DFT results

We ran r2SCAN on substitutional V on the Ta site in amorphous Ta4N (averaged over sites) (remark: a learned potential made the glass) and found that its V Bader charge is 0.56 e, its volume enclosed by the zero-flux surfaces around V is 12.4 Å3, its V magnetic moment is 0.3 μB and its separation of the vanadium atom from its closest neighbor is 2.04 Å. When vacancy-mediated vanadium diffusion in cubic ruthenium monosilicide (Pm-3m) (substituting for Si, as a complex with a vacant Si site) is calculated with r2SCAN, the net Bader charge of the V atom in the transition state is 1.12 e, the magnetic moment of V at the transition state is 1.12 μB, the V_rel (saddle point) is 3.0 Å3, the nearest vanadium-ruthenium distance at the transition state is 2.23 Å and the nearest vanadium-silicon distance at the transition state is 2.89 Å. When a V atom (in C4H13N2OV; bonded to 2 N and O, and to O of the surface) of the adsorbed product of the step O-V(NMe2)3* + H2O → O-V(NMe2)2(OH)* + HNMe2 (earlier: V(NMe2)4 binds at O-H and loses NMe2 as HNMe2) on (101)-oriented α-cristobalite SiO2 with a single-silanol surface concentration of 4.9 × 10¹⁴ cm⁻² (coverage 0.61 × 10¹⁴ cm⁻²) is calculated with r2SCAN on r2SCAN+rVV10 geometries (remark: the product may have lower forms), the ground-state Bader charge of V is 1.94 e and the site-resolved V spin moment in the electronic ground state is 1.08 μB. When vanadium substituting for Nb in trigonal diniobium nitride (P-31m) is calculated with r2SCAN, the net Bader charge of vanadium is 0.89 e, the local magnetic moment on V is 0.38 μB, the relaxation volume is -4.1 Å3 and the shortest V-N interatomic distance is 2.09 Å. When substitutional V on the W site in amorphous Ta40W35Si25 (averaged over sites) is calculated with r2SCAN (remark: a learned potential made the glass), the V Bader charge is 0.63 e, the volume enclosed by the zero-flux surfaces around V is 11.3 Å3, the V magnetic moment is 0 μB and the separation of the vanadium atom from its closest neighbor is 2.41 Å.